Q: What does GGA-PBEsol give for CaPdO3 (No. 182)?
A: The static permittivity is 11.

Task: estimate the r²SCAN result for a Na-for-Sr substitution in strontium yttrium oxide (No. 63) (16.7% Na doping).
Answer: lattice constant a 3.364 Å, lattice constant b 11.18 Å, lattice constant c 11.03 Å, mean distance from the doped site to its 6 nearest neighbours 2.648 Å and change in volume per atom -0.340 %

Task: estimate the r²SCAN result for CaCu3Ge4O12 (No. 204).
Answer: volume 9 Å³ per atom

Q: What does PET-OMAD-S (machine-learned potential) give for a neutral Sb-on-Sc antisite (next to 3 S and 3 Sb) in Sc4SbS3 (P63/mmc) (48-atom cell, from the pure elements)?
A: The defect formation energy is 3.5 eV.

Q: What does HSE give for the (100) surface of Zn2SnGeAs4 (No. 82) (film 5.7 angstroms in thickness)?
A: The theoretical band gap is 0.5 eV.

Task: estimate the WC result for Fe2CoNi3 (No. 65).
Answer: density of states within about 0.2 eV of the Fermi level 0.749 states/eV per atom, spin polarisation near the Fermi level -57.04 % and largest spin moment on one atom 2.792 μB

Q: What does PET-OMat-S (machine-learned potential) give for Zr4ZnInC2 (No. 187)?
A: The elastic constant C44 is 46.60 GPa, the Poisson's ratio (Hill average) is 0.254, the longitudinal speed of sound in a polycrystal is 5.310 km/s, the transverse speed of sound in a polycrystal is 3.049 km/s and the elastic Debye temperature is 385.9 K.

Task: estimate the GGA-PBEsol result for a neutral Ga-on-As antisite defect (site 3 of 4) in Ga3B5N4As4 (No. 8) (relative to the pure elements, supercell of 32 atoms).
Answer: defect formation energy 1.0 eV

Task: estimate the GGA-PBEsol result for the (101) surface of CaNi4Sn2 (No. 140) (film 5.4 angstroms in thickness).
Answer: density of states within about 0.2 eV of the Fermi level 0.823 states/eV per atom

Q: What does rVV10 give for ZrFe4Ge2 (No. 136)?
A: The density of states within about 0.4 eV of the Fermi level is 0.905 states/eV per atom, the spin polarisation near the Fermi level is -2.93 % and the largest spin moment on one atom is 0.961 μB.

Q: What does r²SCAN give for the (10-10) surface of NaLiNb2Se4 (No. 164) (film 15.1 angstroms in thickness)?
A: The theoretical band gap is 0.0 eV.

Q: What does MACE-MPA-0 (machine-learned potential) give for Zr4InGeN2 (No. 187)?
A: The elastic constant C44 is 79.69 GPa, the Poisson's ratio (Hill average) is 0.299, the longitudinal speed of sound in a polycrystal is 5.724 km/s, the transverse speed of sound in a polycrystal is 3.068 km/s and the elastic Debye temperature is 398.8 K.

Task: estimate the SCAN result for a neutral Al-on-Ga antisite defect (site 1 of 2) in Ga3AlN4 (No. 121) (relative to the pure elements, supercell of 32 atoms) (remark: doubtful: it includes the strain energy of another functional's geometry).
Answer: defect formation energy -2.1 eV

Task: estimate the HISS result for a Pt-for-Al substitution in B2 IrAl (on 1 of 16 sublattice sites).
Answer: density of states within about 0.4 eV of the Fermi level 0.141 states/eV per atom

Q: What does GGA-PBEsol give for a neutral Pt vacancy in PtPd4Se8 (R-3m) (52-atom cell) (remark: doubtful)?
A: The density of states within about 0.4 eV of the Fermi level is 0.412 states/eV per atom.

Q: What does r²SCAN give for the (100) surface of Ti4CoCu3 (I4mm) (10.7 Å film)?
A: The work function is 4.3 eV.

Task: estimate the HSE result for Zn2CdTe3 (No. 36).
Answer: theoretical band gap 1.9 eV

Q: What does TM give for ZnPb3Si2 (Pn-3m) (remark: doubtful: the cell and its end members may not have kept one structure)?
A: The energy of mixing from Zn2Si and Pb2Si in the Fm-3m structure is 154.3 meV/atom.

Q: What does r2SCAN+SOC give for a W-for-Nb substitution in Mg4ZrNb3N8 (No. 166) (on 1 of 6 sublattice sites)?
A: The density of states within about 0.4 eV of the Fermi level is 0.288 states/eV per atom.

Q: What does GGA-PBEsol give for a Cd-for-Au substitution in LaAuS2 (No. 166) (on 1 of 7 sublattice sites)?
A: The net spin moment of the cell is 0.998 μB and the largest spin moment on one atom is 0.183 μB.

Task: estimate the PET-OMAD-S (machine-learned potential) result for Ba4CaMg3Ge4 (No. 6).
Answer: transverse speed of sound in a polycrystal 2.073 km/s and elastic Debye temperature 224.0 K

Task: estimate the GGA-PBEsol result for the (0001) surface of AgIn12Bi6 (R-3) (9.2 Å film) (remark: doubtful: the cells may differ in a second way, such as a distortion that only some of them made, so their differences needn't come from the stated change).
Answer: surface energy 0.4 J/m²

Q: What does HISS give for a neutral Ge-on-Ni antisite defect in Pt2Ni2GeSi (No. 99) (24 atoms/cell)?
A: The density of states within about 0.4 eV of the Fermi level is 0.281 states/eV per atom.

Q: What does r2SCAN+SOC give for Au3CuSn3 (R-3)?
A: The energy of formation is 0.0 eV per atom.